Cobalt replacing indium (CoIn) in delafossite copper indium oxide in R3̄m, #166 (1 out of 7) was studied in revPBE, where its total magnetic moment per cell equals 4 Bohr magnetons and its largest atomic spin magnetic moment equals 2.795 Bohr magnetons. InN₄Sc₂Y(100) surface in I4/mmm, #139 (7.0 Å slab) was studied in PET-OMAD-S (machine-learned potential), where its surface energy per unit area equals 1.05 J/m². Within HSEsol, a (10-10) film of TiS (about 8 Å thick, with Te for the outermost S) is found to have a largest atomic spin magnetic moment of 1.094 Bohr magnetons. Within PBE+D3(BJ), Pb substituting for Sb (site 2 of 4) in Sb4S5Se in P1 (1 in 12) is found to have a length of lattice vector a of 3.899 Å, a lattice parameter b of 6.801 Å, a cell parameter along the c axis of 9.344 Å, an average nearest-neighbor distance at the 6-coordinate dopant site of 2.928 Å and a ΔV_atom/V_atom of 0.037 %. A neutral aluminum interstitial (Alᵢ) in Al₄As₃GaSb₂ in Cm, #8 (30-atom supercell, referenced to the pure elements) was studied in PET-MAD-S 1.6 (machine-learned potential), where its formation energy E_f equals 2.08 eV. Within GGA-PBEsol, tungsten replacing scandium (WSc) in CsCl-type AlSc (1 out of 16) is found to have a ΔE_sub of 2.09 eV. Al₃AsP₂(112̄0) surface in P3m1, #156 (9.8 Å slab) was studied in PBE+D3, where its computed band-gap energy equals 0.86 eV. Within GGA-PBEsol, As2CrO6 in P-31m is found to have a calculated density of 5.413 g cm⁻³.